Calculated properties

compound & space group & system & theory & net spin moment of the cell [μB] & largest spin moment on one atom [μB] \\
\hline
rubidium copper trichloride & C2/c & neutral vacancy on the Cu sublattice (site 1 of 2), 40-atom supercell & PBEsol & 5 & 0.504 \\